Calculated properties

At the LDA level, zinc-blende-type AlN alloyed with La at a cation fraction of 16.7% (stress-free, one quasi-random Al40La8N48 cell) (remark: not checked against measurements) shows an energy relative to the wurtzite phase of -45.2 meV per formula unit.
According to PBEsol, interstitial Sb in wurtzite AlN (space group P63mc) (in the lowest form on its migration path) (remark: depends on the cell's size; a rival form or path lies close; not checked against measurements) has a lowest principal value of the elastic dipole (positive if it expands the crystal) (charge -1, Fermi level at the valence band top) of 29.0 eV, a middle principal value of the elastic dipole (positive if it expands the crystal) (charge -1, Fermi level at the valence band top) of 35.8 eV and a highest principal value of the elastic dipole (positive if it expands the crystal) (charge -1, Fermi level at the valence band top) of 42.9 eV.
At the PBEsol on rescaled r2SCAN geometries level, a free-standing (110) slab, 2.96 nm thick, of cubic Al (space group Fm-3m) (21 atomic layers) shows a density of states at the Fermi level of 0.447 states/(eV atom).
According to PBEsol + Boltzmann transport with a constant mean free path, tetragonal Au2SnY2 (space group P42/mnm) (r2SCAN structure) (remark: the same calculation in r2SCAN missed its lab check; so anisotropic that a polycrystal's value can lie far from the mean) has an apparent carrier density from the size of the mean Hall coefficient at 295 K of 3.60 ×10²² cm⁻³ and a Hall mobility at 295 K per nm of mean free path of 0.674 cm²/(V s).
According to rev-vdW-DF2 on r2SCAN+rVV10 geometries, one NH3 molecule in SiO2 with an amorphous structure (at one cell's lowest site, centred 2.29 Å from the nearest atom of the undisturbed glass, closest contact H to O 1.88 Å) (remark: not checked against measurements; a learned potential made the glass) has a solution energy (from the free gas, negative if bound) of -0.53 eV.
At the optB88-vdW//r2SCAN+rVV10 level, the reaction O-H* + Hf(NMe2)4 → O-Hf(NMe2)3* + HNMe2 (Hf(NMe2)4 = tetrakis(dimethylamido)hafnium) at a full inhibitor layer of trimethoxy(propyl)silane (bound by Si(nPr)(OMe)3 + H* → SiC5H13O2* + CH4O; 2.3 per nm²) on hydroxylated monoclinic ZrO2 (-111) surface with a bridging OH density of 4.5 nm⁻² (1.33 nm² cell) (remark: not checked against measurements; from a constrained structure, not a true saddle) shows a transition-state energy (relative to the separated reactants) of 3.10 eV, an activation barrier (from the adsorbed state) of 3.90 eV and a shift of the transition-state energy by the inhibitor (inhibited less uninhibited surface, each at its best site) of 5.32 eV.
According to PBE0-D3(BJ)//ωB97X-D3(BJ), the gas-phase electron-impact dissociative ionization SnH3(CF3) + e⁻ → CF3⁺ + SnH3 + 2e⁻ (remark: not checked against measurements) has a thermochemical threshold energy at 0 K of 11.77 eV.
At the r2SCAN+rVV10 level, the reaction MoO2(acac)2 → C10H13MoO6* + H* (by C-H scission; MoO2(acac)2 = bis(acetylacetonato)dioxomolybdenum) at a full inhibitor layer of butanethiol (bound by BuSH → C4H9S* + ½ H2; 5.9 per nm²), less one molecule per cell, on Mo (110), bare (1.54 nm² cell) (remark: an unconfirmed saddle) shows a reacting C-H distance at the transition state of 1.58 Å, a reacting H-Mo distance at the transition state of 2.13 Å and a reacting C-Mo distance at the transition state of 3.02 Å.
According to r2SCAN+rVV10//rev-vdW-DF2, an adlayer of vtms on Cu(111) (1.41 nm² cell, vtms: vinyltrimethylsilane, SiC5H12) (remark: not checked against measurements) has a mean adsorption energy per adsorbate (negative if bound) (0.7 per nm²) of -0.94 eV, a mean adsorption energy per adsorbate (negative if bound) (1.4 per nm²) of -0.93 eV and a mean adsorption energy per adsorbate (negative if bound) (2.1 per nm²) of -0.94 eV.
According to PBEsol, the band of the Ge-H stretch of GeH bonded to Ge and two Si (one mode per cell) at the reacting site after the step GeH4(g) → GeH3* + H* (at the two atoms of one dimer (bare Ge and bare Ge)) on otherwise H-covered Si(001)-2×1 (2.4 nm² cell) (remark: the product may have lower forms) has a harmonic wavenumber of 2008 cm-1.
According to LAK + Boltzmann transport with a constant mean free path, orthorhombic MoP2 (space group Cmc21) (r2SCAN structure, axes a < c < b) (remark: the same calculation in r2SCAN missed its lab check; a component's sign depends on the scattering that is assumed; so anisotropic that a polycrystal's value can lie far from the mean) has an ordinary weak-field Hall coefficient at 295 K (negative if electron-like) (field along a) of -15.0 ×10⁻¹⁰ m³/C, an ordinary weak-field Hall coefficient at 295 K (negative if electron-like) (field along b) of 8.66 ×10⁻¹⁰ m³/C, an ordinary weak-field Hall coefficient at 295 K (negative if electron-like) (field along c) of -21.6 ×10⁻¹⁰ m³/C and an ordinary weak-field Hall coefficient at 295 K (negative if electron-like) (averaged over directions) of -9.34 ×10⁻¹⁰ m³/C.
According to r²SCAN, a Ga atom (with a share of the trapped electrons; neighbours O at 1.85, 1.88 and 1.90 Å; nearest metal In at 2.64 Å; 1.59 Å from the defect) at an O vacancy (charge 0; the missing O was bonded to 1 In, 1 Ga and 1 Zn; nearest metals In at 1.4 Å, Ga at 1.6 Å, Zn at 2.3 Å, Zn at 2.8 Å and Zn at 3.0 Å) in glassy InGaZnO4 (remark: a learned potential made the glass) has a gain of s electrons in the atom's sphere (relative to the same atom without the defect) of 0.07.
According to r2SCAN+rVV10//rev-vdW-DF2, surface-bound Si(CH3)3(OC(CH3)(CHC(CH3)(O))) on Ru(0001) (remark: the same calculation in rev-vdW-DF2 missed its lab check on binding energies) has a harmonic free energy of adsorption at 10 Pa (200 °C) of -1.45 eV, a harmonic free energy of adsorption at 10 Pa (300 °C) of -1.10 eV and a harmonic free energy of adsorption at 10 Pa (400 °C) of -0.76 eV.
At the a collision-limit estimate on r2SCAN-D4//PBE0-D3(BJ) level, the gas-phase reaction Y(iPrCp)3 → Y(iPrCp)2 + iPrCp (remark: not checked against measurements) shows a log10 of an upper bound on the high-pressure rate constant in s⁻¹ (200 °C) of -20.2, a log10 of an upper bound on the high-pressure rate constant in s⁻¹ (300 °C) of -12.9 and a log10 of an upper bound on the high-pressure rate constant in s⁻¹ (400 °C) of -7.8.
At the r²SCAN level, a Ga atom (bonded to 4 O; 3.51 Å from the defect) at an O vacancy holding one H (charge +1; as H on metal; the missing O was bonded to 2 Ga and 2 Zn; nearest metals Ga at 1.9 Å, Zn at 2.0 Å, Zn at 2.3 Å, Ga at 2.4 Å and Ga at 3.2 Å) in amorphous Ga-Zn oxide (Ga:Zn = 5:1) (remark: not checked against measurements; a learned potential made the glass; without the cell's charged background, about 0.2 eV higher per unit of positive charge; with the core hole its sign may differ) shows an initial-state Ga 1s binding-energy shift (relative to its element's mean in the defect-free film) of -0.18 eV and an initial-state Ga 1s binding-energy shift (relative to the same atom without the defect) of 0.20 eV.
According to HSE06, Mn_Hf in monoclinic HfO4Zr (space group Pc) (net spin 3 μB at charge 0 and 4 μB at charge -1) (remark: from an extrapolated curve; such barriers missed their lab check, and real ones can be far lower) has a classical capture barrier from the configuration-coordinate curves (electron capture at charge 0) of 0.91 eV.
According to LAK, interstitial N in a heterostructure of amorphous SiO2 between TaN(001) electrodes carrying 4.0 extra O per square nanometre (2.0 Å from the electrode's outer plane at interface 1, 8.0×10¹³ per cm²) (remark: one site in one model) has a number of Bader electrons that the electrode gains from the defect of -1.21 and a Bader charge of the N atom of -1.66 e.
According to r²SCAN, O vacancy with added H near the amorphous HfO2/amorphous InGa3Zn2O8 interface (1.4 Å into the amorphous InGa3Zn2O8 from interface 1) (remark: one site in one model; the passivant doesn't stay bonded at the defect; its depth differs with its charge; this method missed its lab check) has a O-H bond length (charge state +3) of 0.991 Å, a harmonic O-H stretch wavenumber (charge state +3) of 3215 cm-1, an anharmonic O-H stretch wavenumber (charge state +3) of 2874 cm-1, a harmonic O-D stretch wavenumber (charge state +3) of 2340 cm-1 and an anharmonic O-D stretch wavenumber (charge state +3) of 2163 cm-1.
According to HSE06-D3(BJ)//r2SCAN+rVV10, the reaction Ge2H6(g) → Ge2H5* + H* (dissociative adsorption) at the two atoms of one dimer (bare Ge and bare Ge) on clean Si(001)-2×1 (2.36 nm² cell) (remark: not checked against measurements) has an adsorption energy before reaction (negative if bound) of -0.92 eV and a reaction energy (from the separated reactants to the product) of -2.31 eV.
At the ωB97M-V without VV10//ωB97X-D3(BJ) level, gaseous BCl2(StBu) (name: (tert-butanethiolato)dichloroborane) shows a dipole moment of 2.77 D.
According to r2SCAN+rVV10, bis(ethylcyclopentadienyl)ruthenium adsorbed on a full inhibitor layer of butanethiol (bound by BuSH + OH* → C4H9S* + H2O; 5.6 per nm²) on Cu2O(100) model of the Cu native oxide, with 5.6 bridging OH sites per nm² (1.43 nm² cell) (remark: not checked against measurements; crowded by its periodic images) has a molecular adsorption energy (negative if bound) of -0.52 eV.
According to LDA, wurtzite GaN with La on 16.7% of the cation sites (stress-free, one quasi-random Ga40La8N48 cell) (remark: not checked against measurements) has a static permittivity perpendicular to c (at fixed strain) of 13.08 and a static permittivity along c (at fixed strain) of 14.87.
According to rev-vdW-DF2, CH3C(CH3)CH3 on the mixed nitrogen/titanium-terminated TiN (100) surface has a net Bader charge on the adsorbate of -0.56 e, a work function change on adsorption (one adsorbate per 1.07 nm²) of 0.45 eV and a highest harmonic wavenumber of the adsorbate of 2970 cm-1.
At the PW6B95-D3(BJ)//ωB97X-D3(BJ) level, an intermediate in the gas-phase ligand metathesis InF3 + AlCl3 → InClF2 + AlCl2F (singlet, with both the old and the new bonds) (remark: not checked against measurements) shows an enthalpy at 298 K relative to the separated reactants of -208.2 kJ/mol.
According to PBEsol ΔSCF on r2SCAN+rVV10 geometries, an As atom (bonded to 4 W of the surface) of reacted AsH3 (split into As (on W) and 3 × H (on W)) on bare (110)-oriented tungsten surface (coverage 0.88 per nm²) (remark: not checked against measurements; other products may be lower) has a core-level As 3d5/2 binding-energy shift (relative to As bonded to 3 H in gaseous AsH3, after adding the adsorbate-free surface's work function) of -3.59 eV.
According to HSE06 on r2SCAN geometries, a Ga atom (bonded to 4 O; 2.78 Å from the defect) at interstitial H (charge +1; as a hydroxyl; nearest metals Ga at 2.4 Å, Zn at 2.7 Å, In at 2.7 Å, Ga at 2.8 Å and In at 3.0 Å) in a-In–Ga–Zn–O with cation ratio In:Ga:Zn = 1:2:1 (remark: such values missed their lab check; a learned potential made the glass) has a quadrupole coupling C_Q of ⁷¹Ga of 15.1 MHz.
At the PBE0-D3(BJ)//ωB97X-D3(BJ) level, allyl cation formation by electron impact in the gas phase (e + In(C3H5) → C3H5⁺ + In + 2e) (remark: not checked against measurements; a structure keeps a stray imaginary mode) shows a thermochemical threshold energy at 0 K of 10.03 eV.
At the r2SCAN-D4//ωB97X-D3(BJ) level, electron-impact dissociative attachment of TaOBr2 gas forming TaBr2 and O⁻ (remark: not checked against measurements; a ground state's spin is unsure) shows a thermochemical threshold energy at 0 K of 6.77 eV.
According to PBE0-D3(BJ)/SMD//B3LYP-D4 with no outer waters, the aqueous conversion of [Co(C2H8N2)(OH)(H2O)2]⁺ (trigonal bipyramidal, quartet, ligand bound by 2 amine N) to [Co(C2H8N2)(OH)(H2O)]⁺ (tetrahedral, quartet, ligand bound by 2 amine N) (balanced by liquid water; ligand, in any protonation state: ethylenediamine) (remark: not checked against measurements) has a standard Gibbs energy change at 25 °C of -1.9 kJ/mol.
At the r2SCAN+rVV10//rev-vdW-DF2 level, an adlayer of Me-amd on Co(0001) (0.85 nm² cell, Me-amd: N,N'-dimethylacetamidinate) (remark: not checked against measurements) shows a mean formation energy per adsorbate (1.2 per nm², against CH4(g), NH3(g) and H2(g)) of 3.52 eV, a mean formation energy per adsorbate (2.4 per nm², against CH4(g), NH3(g) and H2(g)) of 3.63 eV and a mean formation energy per adsorbate (3.5 per nm², against CH4(g), NH3(g) and H2(g)) of 3.91 eV.
At the r2SCAN+rVV10 level, Co single atom on a free-standing 1H-WSe2 monolayer with a single O-for-Se substitution in the top Se layer (at the transition state for passing through) shows a height above the sheet's mid-plane of 0.04 Å, a Bader charge of Co of 0.17 e, a Hirshfeld moment of Co of 0.90 μB, a net spin moment of 1 μB, a shortest Co-W distance of 2.21 Å and a shortest Co-Se distance of 2.42 Å.
At the r2SCAN+rVV10 level, the 8-cation-layer rutile (P42/mnm) SnO2(110) slab in vacuum (bare) (remark: not checked against measurements) shows a surface stress along the cell's 3.20 Å edge (positive if tensile) of 3.13 N/m, a surface stress perpendicular to the cell's 3.20 Å edge (positive if tensile) of -0.88 N/m and a magnitude of the shear surface stress along the cell's 3.20 Å edge of 0.00 N/m.